Q: What does r2SCAN+rVV10 give for one Ne atom on free-standing monolayer 1H-MoS2 with a vacancy of one Mo and three of its S neighbours (cut from the upper face) (remark: the defect has reconstructed, with an atom moved to another site)?
A: The vibrational zero-point correction to the saddle-point energy for permeation, measured from the free gas is 0.031 eV.